Calculated properties

crystal  method  remark  result
gas-phase reaction RuF6 + NH3 → RuF5(NH2) + HF  ωB97M-V//PBE0-D3(BJ)  not checked against measurements; the functionals disagree widely; spin-contaminated; the reactants first form a complex; the barrier from the reactants' complex may be much higher  activation enthalpy at 298 K (one step, from separated reactants) -34.3 kJ/mol; Gibbs energy of activation at 298 K and 1 bar (one step, from separated reactants) 1 kJ/mol; Gibbs energy of activation at 500 K and 1 bar (one step, from separated reactants) 25 kJ/mol; Gibbs energy of activation at 700 K and 1 bar (one step, from separated reactants) 49 kJ/mol
gas-phase reaction SiMe2Cl2 + HF → SiMeFCl2 + CH4  r2SCAN-D4//PBE0-D3(BJ)  not checked against measurements; the barrier from the reactants' complex may be much higher  activation enthalpy at 298 K (one step, from separated reactants) 135.3 kJ/mol